DFT results

| Formula | Space group | Method | Bulk modulus [GPa] |
|---|---|---|---|
| MnFeSi₂ | P2₁, no. 4 | r2SCAN | 192 |